First-principles data

With DFT (r2SCAN), we obtain for HfRhPt6 (#123) a magnetization of 0.18 T and a spin polarization at the Fermi level of -32 %.
With r2SCAN+rVV10, we obtain for C34H42Si4 (#2) an average partial charge on silicon by Bader partitioning of 2.96 e, an average partial charge on carbon by Bader partitioning of -0.39 e and an average partial charge on hydrogen by Bader partitioning of 0.03 e.
Calculations on Mg4PtAu (#123) with DFT (r2SCAN) yield an occupation n_5d per Pt atom of 9.6, a mean energy of the filled platinum 5d states measured from the Fermi level of -3.36 eV, an occupation n_5d per Au atom of 9.9 and a mean energy of the filled gold 5d states measured from the Fermi level of -5.30 eV.
Calculations on NbVAu (#2) with DFT (r2SCAN) yield an abs(CQ) for V of 2.17 MHz and a position of the highest-frequency peak in the vanadium NQR spectrum of 0.458 MHz.
Calculations on SrAg5Al7 (#44) with DFT (r2SCAN) yield a D(EF) of 0.24 per eV per atom.
With DFT (r2SCAN), we obtain for Sr2AgSn (#225) a Sr 4d partial density of states at the Fermi level per eV per Sr atom of 0.50, an Ag 4d partial density of states at the Fermi level per eV per Ag atom of 0.047, a Sn 5s partial density of states at the Fermi level per eV per Sn atom of 0.015 and a Sn 5p partial density of states at the Fermi level per eV per Sn atom of 1.04.
Calculations on BiN2F5 (#71) with hybrid DFT (HSE06) yield a theoretical Eg (direct) of 4.62 eV, a theoretical band-gap energy (incl. SOC) of 4.46 eV and a theoretical minimum direct band gap with spin-orbit coupling of 4.67 eV.
Calculations on Rb2PaI2Br4 (#139) with r2SCAN+rVV10 yield a theoretical Eg (direct) of 1.23 eV and a theoretical band-gap energy (incl. SOC) of 1.04 eV.